FeBiO3 (R3c) / PBEsol+SOC (remark: not the ground state) / density of states within about 0.2 eV of the Fermi energy: 0.632 states/eV per atom / maximum site-projected spin moment: 2.782 Bohr magnetons / largest orbital moment magnitude on any atom: 0.056 Bohr magnetons; vs lab value: ordered moment 3.8 μB (for Fe, approximate)
HgNiPtTi (I-4m2) / WC / density of states within about 0.2 eV of the Fermi energy: 0.972 states/eV per atom / average Fermi velocity: 1.534 10⁵ m/s
InCuAuZr (F-43m), constrained to the ZrRhCuIn lattice / HSE06 hybrid DFT / density of states within about 0.2 eV of the Fermi energy: 0.290 states/eV per atom / average Fermi velocity: 7.998 10⁵ m/s
CV2 (P-3m1), under uniaxial strain of -1.2% in the [0001] direction / rMS-RPBEl / density of states within about 0.2 eV of the Fermi energy: 0.443 states/eV per atom / average Fermi velocity: 2.335 10⁵ m/s
Zn4RhIrSr2 (Amm2), sheared by +2.25% between the [001] and [100] axes / DFT (PBEsol) / density of states within about 0.2 eV of the Fermi energy: 0.516 states/eV per atom / E(ε) − E(0): 0.503 meV per atom / shearing stress (τ): 0.352 GPa
HfTa6Nb2 (P-3m1) / WC / density of states within about 0.2 eV of the Fermi energy: 1.361 states/eV per atom
NbAl4C5 (I4/m), constrained to the Hf4NbC5 lattice / r2SCAN meta-GGA / density of states within about 0.2 eV of the Fermi energy: 0.536 states/eV per atom
RhNi2Pt2 (C2/m) / rSCAN / density of states within about 0.2 eV of the Fermi energy: 1.020 states/eV per atom / spin polarization ratio near the Fermi energy: -42.23 % / maximum site-projected spin moment: 0.916 Bohr magnetons
Pd5Pt2 (C2/m) / r2SCAN meta-GGA / density of states within about 0.2 eV of the Fermi energy: 1.884 states/eV per atom
CoPt2Y2 (Immm), at p = 15 GPa / MS1 / density of states within about 0.2 eV of the Fermi energy: 0.673 states/eV per atom
Fe3Pt (P2/m) / r2SCAN meta-GGA / density of states within about 0.2 eV of the Fermi energy: 0.583 states/eV per atom / average Fermi velocity: 4.477 10⁵ m/s / spin polarization ratio near the Fermi energy: -54.87 % / maximum site-projected spin moment: 2.978 Bohr magnetons; vs lab value: Fe3Pt (Cu3Au type, Pm-3m): ordered moment 2.7 μB (for Fe, 4.2 K, atomically ordered)
ZnCuPdSr (R3m) / DFT (PBEsol) / density of states within about 0.2 eV of the Fermi energy: 0.416 states/eV per atom / average Fermi velocity: 6.500 10⁵ m/s / G_Hill: 25.87 GPa / Hill-averaged Young's modulus: 67.46 GPa / elastic stiffness constant C11: 126.6 GPa / elastic stiffness constant C12: 54.23 GPa
InCuPd4 (F-43m), constrained to the Ni4CuIn lattice / DFT (PBEsol) / density of states within about 0.2 eV of the Fermi energy: 0.398 states/eV per atom
AgRb2F5 (P4/mmm), uniaxially strained by -1.5% along [100], zero transverse strain / v2-sregTM / density of states within about 0.2 eV of the Fermi energy: 0.627 states/eV per atom
ZnRh4Sc3 (R-3m) / AM05 / density of states within about 0.2 eV of the Fermi energy: 0.298 states/eV per atom
PtFe7 (Cmmm) / r2SCAN meta-GGA / density of states within about 0.2 eV of the Fermi energy: 0.629 states/eV per atom / spin polarization ratio near the Fermi energy: -55.69 % / maximum site-projected spin moment: 2.874 Bohr magnetons